{"compound": "Cs2CaMgF6", "space_group": "Fm-3m", "method": "PBEsol", "enthalpy of formation [eV atom⁻¹]": -3.37}